With HSE06 hybrid DFT, we obtain for an iron-for-gallium substitution complexed with the beryllium interstitial in GaN a net spin moment (charge +2) of 5 μB, a net spin moment (charge +1) of 4 μB and a net spin moment (charge 0) of 3 μB.
Calculations on Al on Si's site next to interstitial Si in diamond cubic Si (Fd-3m) with HSE06 hybrid DFT (remark: Al_Si–Si_i(+1) has rearranged away from the named sites) yield a net spin moment (charge +1) of 0 μB.